Calculated properties

Compound, Space group, Case, Theory, Remark, Result
YTi₂Co₃, P4/mmm, -, r2SCAN+rVV10, -, DOS within ~0.2 eV of EF 0.761 states/eV per atom
(010) ordered In₀.₈Ga₀.₂P₀.₂As₀.₈ surface, Cm, 6.3 Å film, r2SCAN+rVV10, -, CBM depth below vacuum 4.54 eV
Cs₄FeO₃, P1̄, -, HSE06, -, a-axis lattice constant 7.094 Å; lattice parameter b 7.140 Å; c 10.07 Å
SmNi2Si2, I4/mmm, "(100) surface, 7.9 Å film", PBEsol, -, DOS within ~0.2 eV of EF 2.162 states/eV per atom; spin polarization near the Fermi level 77.11 %; maximum local spin moment 5.647 μB
(110) K₃ReH₆ surface, Fm3̄m, 6.0 Å film, PBEsol, -, net magnetization 0.20 μB per atom
(110) Mg₂Nb₂O₇ surface, C2/m, 5.2 Å film, LDA, -, CBM depth below vacuum 4.10 eV
PdF4, -, "Pt substituting for Pd in a sheet, 1 in 4", PBEsol, -, work function 8.97 eV
HfPt₆Ga, P4/mmm, "Ga_Pt× (next to 4 Hf and 8 Pt), 32-atom cell, from the pure elements", r2SCAN+SOC, doubtful: it includes the strain energy of another functional's geometry, E_form 0.22 eV
ordered K₀.₅Na₀.₅TcCl₆, R3̄m, -, SOGGA, -, DOS within ~0.4 eV of EF 0.860 states/eV per atom
(101̄0) GdPdSb surface, P6₃mc, 15.8 Å film, BEEF-vdW, -, work function 4.55 eV
(001) Ti₃Nb₂ surface, I4/mmm, 14.5 Å film, r2SCAN, -, DOS within ~0.2 eV of EF 1.687 states/eV per atom
(010) LuHOSe surface, P2₁/m, 3.9 Å film, AM05, -, computed minimum direct energy gap 2.871 eV
Rb₂AcLaS₄, P2/m, "I_S (next to 2 Ac, 1 La and 3 Rb), 1 in 16", HSE06, doubtful: it includes the strain energy of another functional's geometry, energy of substitution 2.00 eV
Sc2In3, P4/m, -, PBEsol, -, DOS within ~0.2 eV of EF 0.717 states/eV per atom
Hf2VC3, I4/mmm, -, OFR2, -, computed E_gap 0.00 eV
MgAg3Ga3, -, "(10-11) film, about 13 Å thick (on the ordered crystal's own axes)", SOGGA, -, work function 4.33 eV
(112̄0) BaAgZn₂ surface, R3̄m, 4.5 Å film, optB88-vdW, doubtful: it includes the strain energy of another functional's geometry, surface energy per unit area 0.67 J m-2
Mn3Fe2Co2, R3m, "(11-20) surface, 4.8 Å film", PBEsol, doubtful, surface energy per unit area 3.10 J m-2
ordered YSc₂PAs₁.₅Sb₀.₅, Cm, -, r2SCAN+SOC, doubtful: it includes the strain energy of another functional's geometry, Sc₆P₂As₃Sb–Y₆P₂As₃Sb mixing energy (C2/m endmembers as reference) 29.04 meV per atom
PdAgF₄, C2/c, -, LDA, -, DOS within ~0.4 eV of EF 0.518 states/eV per atom
(101̄0) MgPb₂Se₃ surface, P3̄m1, 7.2 Å film, PBEsol, -, CBM depth below vacuum 3.87 eV
La3Ru2Zn9, C2/m, "neutral O interstitial, 28-atom cell, from the pure elements", r2SCAN, -, E_form -3.95 eV
ordered HgSn₀.₅Si₀.₅As₂, I4̄, "Tl_Hg (site 2 of 2), 1 in 8", HSE06, -, computed energy gap between occupied and unoccupied states 0.000 eV
BaCuSe₂, P4/nmm, -, MACE-MPA-0 (machine-learned potential), -, enthalpy of formation -1.11 eV/atom
(101̄0) Co₂NiGa₃ surface, P3̄m1, 3.5 Å film, PBEsol+DMFT, -, largest screened d-shell local moment in the paramagnetic phase 0.994 μB; instantaneous d-shell moment (maximum over sites) 1.649 μB; QP mass enhancement 2.257
La₃Pd₅Si, C2/m, "Ag_Pd (12-fold site), 1 in 20", HSE06, -, energy of substitution 1.23 eV
(100) Pb₃SSeTe surface, C2/m, 13.0 Å film, HISS, -, computed E_gap 1.26 eV
Sr₂PdIn₂Sn₄, I4/mmm, "La_Sr, 1 in 8", LDA, -, DOS within ~0.4 eV of EF 0.497 states/eV per atom
GaVO₄, Cmcm, "Nb_V, 1 in 6", HSE12s, -, computed widest gap in the density of states around EF 5.387 eV; computed energy gap between occupied and unoccupied states 5.387 eV
Sr₃PbTe₄, P4/mmm, -, r2SCAN+rVV10, -, enthalpy of formation -1.65 eV/atom
Y2Al, Pnma, "(001) surface, 4.7 Å film", r2SCAN, -, work function 3.10 eV
Mg3PtPd, Cmcm, "(010) surface, 15.9 Å film", r2SCAN+SOC, -, DOS within ~0.2 eV of EF 0.346 states/eV per atom